Calculated properties

With PBEsol, we obtain for C-doped tetragonal HfO$_{2}$ (P42/nmc) with 3.12% of the cation sites substituted (stress-free, one quasi-random Hf31CO64 cell) (remark: not checked against measurements; the tetragonal cell is distorted, and is tetragonal only on average) a mean optical permittivity of 5.05.

Calculations on ZrO$_{2}$ (polar orthorhombic, No. 29) doped with Al on 12.5% of cation sites and F on 6.25% of anion sites (stress-free, one quasi-random Zr28Al4O60F4 cell) with PBEsol (remark: not checked against measurements; the polar phase is strongly distorted; a more distorted form of the stress-free polar phase is lower) yield a mean optical permittivity of 5.10.

With LDA, we obtain for tetragonal (P42/nmc) ZrO$_{2}$ with uncompensated O vacancies on 1.56% of the O sites (clamped to the polar phase's (001) plane at -2% biaxial strain, in its own lowest orientation, Zr32O63 cell) (remark: not checked against measurements) a mean optical permittivity of 5.88.

With PBEsol, we obtain for the P21/c monoclinic phase of Hf$_{0.5}$Zr$_{0.5}$O$_{2}$ with In dopants at 12.5% of cation sites and charge-neutralizing O vacancies at 3.12% of sites (stress-free, one quasi-random Hf14Zr14In4O62 cell) (remark: not checked against measurements) a mean optical permittivity of 5.02.